Computed values

| Compound | Symmetry | Case | Functional | Reduction in kink energy due to relaxation [meV] | Broken-bond count per kink (kinked minus straight step, neighbour cut-off 3.25 Å) |
|---|---|---|---|---|---|
| Ir | Fm-3m | kink in the A-type step on the (111) surface, non-reconstructed (15 13 23) vicinal model, 12.2 Å between kinks, 8.9 Å terraces | DFT (PBEsol) | 85 | 1 |